Simulation summary

According to PBEsol ΔSCF on r2SCAN+rVV10 geometries, a surface Hf atom (bonded to 3 O and 5 F; 2.1 Å below the adsorbate-free surface's top heavy atom) beside intact adsorbed HfCl4 on fluorinated monoclinic HfO2(-111) surface (18.3 F/nm²) (coverage 0.76 per nm²) (remark: its lab check passed, but had no case like this; the surface is metastable, as it has a lower form; partly dissociated, with a bond stretched by over 18%; its calibration, in a metal, may not carry over; a bond of the surface opens; less sure for a transition metal in a compound) has a Hf 4f7/2 binding energy (referenced to the vacuum level of the adsorbate-free surface, calibrated to one measured line) of 24.35 eV.

At the HSE06 ΔSCF on r2SCAN+rVV10 geometries level, a Hf atom (bonded to 4 O, and to N of the surface) of intact adsorbed Hf(OiPr)4 on (0001) surface of β-Si3N4 with NH2 and NH coverages of 6.0 and 6.0 nm⁻² (coverage 0.67 per nm²) (remark: its lab check passed, but had no case like this; its calibration, in a metal, may not carry over; less sure for a transition metal in a compound) shows a Hf 4f7/2 binding energy (referenced to the vacuum level of the adsorbate-free surface, calibrated to one measured line) of 20.05 eV.

According to r2SCAN ΔSCF on r2SCAN+rVV10 geometries, a Hf atom (in a molecule with no bond to the surface; bonded to 4 N) of intact adsorbed Hf(NEtMe)4 on α-cristobalite SiO2 (101) with silanol number αOH = 4.9 nm⁻² (single silanols) (coverage 0.61 per nm²) (remark: its lab check passed, but had no case like this; its calibration, in a metal, may not carry over; at best metastable, as a reacted form is lower; less sure for a transition metal in a compound) has a Hf 4f7/2 binding energy (referenced to the vacuum level of the adsorbate-free surface, calibrated to one measured line) of 20.37 eV.